formula  case  method  remark  reaction energy of the ligand's uptake [eV]
HfF4(100) with a single HfF4 unit added  reaction HfI2* + F* + HI(g) → HfI3* + HF(g) at the added Hf atom (originally bonded to 6 F), surface unit cell of 1.52 nm²  HSE06-D3(BJ)//r2SCAN+rVV10  not checked against measurements  0.25